Computed values

compound; system; theory; remark; energetically most favorable coverage on a per-molecule basis (out of 2.2, 3.3 and 4.95) [molecules/nm²]
bare tetragonal SrTiO3(001), TiO2-ended; ordered monolayer of the phosphonic acid C8H19O3P (R-PO(OH)2 → RPO3H* + H*, R = octyl, H* on a surface anion); rev-vdW-DF2; "this kind of calculation missed its lab check; at one density or more, a proton has passed between the heads, so the equation gives their average form"; 3.30